Computed values

r²SCAN gives HfZrCAs in P3m1 an intrinsic resistivity at 300 K of 110.5 μΩ-cm.
GGA-PBEsol predicts that Cd2C in Fm-3m has a calculated bandgap of 0.00 eV.